Computed values

We ran DFT (r2SCAN) on a Ba₂WO₅(112) slab (space group Cmc2₁) (remark: perhaps lowered by a distortion) and found that its surface energy σ is 0.58 J/m².
We ran DFT (r2SCAN) on the (001) surface of Hf2SiAsTe2 (space group P-4m2) and found that its surface energy σ is 0.06 J/m².